DFT results

With r²SCAN, we obtain for wurtzite SiGe (space group P63mc, hexagonal) a ΔH_f of 0.03 eV atom⁻¹. Calculations on rhombohedral Pb-Bi compound PbBi (space group R-3m, rhombohedral) with WC (remark: doubtful: it includes the strain energy of another functional's geometry) yield a ΔH_f of 0.05 eV atom⁻¹. Calculations on RuRhCo2 (space group P3m1) with GGA-PBE (remark: doubtful: it includes the strain energy of another functional's geometry) yield a ΔH_f of 0.11 eV atom⁻¹. Calculations on B1 ZnS with r²SCAN yield a ΔH_f of -0.67 eV atom⁻¹. Experimentally, ZnS (phase not stated) has a formation enthalpy of -206 kJ/mol (298 K).